* substitutional C on an O site with added H near the amorphous SiO2/amorphous InGaZnO4 interface, depth in a-InGaZnO4 = 2.5 Å, relative to interface 2: HISS (remark: one site in one model; a metastable level in HSE06; includes a wider rearrangement of the stack; an unsure charge correction; the same calculation in HSE06 missed its lab check) ε(+4/+3) − E_VBM, a-InGaZnO4 2.05 eV